DFT results

- TiNi2CuAl2 (Amm2, No. 38), (010) surface, 8.5 Å film: PBEsol mean density of states in a window of roughly ±0.2 eV centred on EF 0.676 states/eV per atom
- MgAu8Ga2 (C2/m), (110) surface, 7.7 Å film: PBEsol workfunction 5.0 eV
- CeNi2P2 (I4/mmm, No. 139), (100) surface, 3.9 Å film: PBEsol+SOC surface formation energy 1.7 J/m²
- VRu2Ga (Fm-3m, No. 225): r²SCAN+SOC V/N 13 Å3/atom
- CaZn11 (I41/amd, No. 141), substitutional Mg impurity at the Zn site (Mg_Zn) (site 1 of 3), 1 in 22: r2SCAN substitution energy E_sub -0.3 eV
- ScPdIn5 (P4/mmm, No. 123), neutral Sc vacancy defect (Vac_Sc), 28-atom cell, from the pure elements: r2SCAN (remark: doubtful) energy of formation 1.1 eV
- Ti3GaC (Cmmm, No. 65), neutral antisite Ti on the Ga sublattice (Ti_Ga), 30-atom cell: r²SCAN+D3(BJ) mean density of states in a window of roughly ±0.4 eV centred on EF 0.647 states/eV per atom
- Ti3Fe5RuSi2Ge (Cm, No. 8): HSE06 K0 254 GPa
- InGa4BAs6 (Pm): PBEsol0 theoretical E_gap 1.4 eV
- TlCdBr3 (Pnma, No. 62), (001) surface, 22.8 Å film: WC (remark: doubtful: it includes the strain energy of another functional's geometry) surface formation energy 0.1 J/m²
- ZrB2, slab model of the (10-11) surface, about 13 Å thick, with Ti for the outermost Zr: PBEsol average distance from each atom to its closest neighbor 2.009 Å, geometric thickness (center to center of the outermost atoms) 11.14 Å, distance from a substituted site to the nearest host atom in the film 2.342 Å
- TiNb2Mo3 (Amm2, No. 38): PET-MAD-S 1.6 (machine-learned potential) V/N 17 Å3/atom